| Crystal | Space group | Theory | Calculated lowest direct G₀W₀ quasiparticle gap including SOC [eV] | Calculated energy difference between the lowest direct and fundamental quasiparticle gaps (G₀W₀ including spin–orbit coupling) [eV] |
|---|---|---|---|---|
| zinc-blende GeSi | F$\bar{4}$3m, cubic | G₀W₀@r2SCAN (with r2SCAN's spin-orbit coupling added) | 2.52 | 1.32 |
| Aurivillius-phase BaBi$_{2}$Ta$_{2}$O$_{9}$ | I4/mmm, tetragonal | G₀W₀@r2SCAN (with r2SCAN's spin-orbit coupling added) | 3.46 | 0.31 |
| CdZnTeSe | R3m | G₀W₀@r2SCAN (with r2SCAN's spin-orbit coupling added) | 1.62 | 0.00 |
| In$_{2}$AlN$_{3}$ | Cmc2$_{1}$, orthorhombic | G₀W₀@r2SCAN (with r2SCAN's spin-orbit coupling added) | 2.24 | 0.00 |
| RbNaO | P4/nmm, tetragonal | G₀W₀@r2SCAN (with r2SCAN's spin-orbit coupling added) | 4.57 | 0.13 |
| Hf(SO$_{4}$)$_{2}$ | Pnma, orthorhombic | G₀W₀@r2SCAN (with r2SCAN's spin-orbit coupling added) | 7.51 | 0.00 |
| RbCO$_{2}$N$_{4}$ | C2/c, monoclinic | G₀W₀@r2SCAN (with r2SCAN's spin-orbit coupling added) | 4.21 | 0.02 |
| CaZrN$_{2}$ | R$\bar{3}$m, rhombohedral | G₀W₀@r2SCAN (with r2SCAN's spin-orbit coupling added) | 2.16 | 0.69 |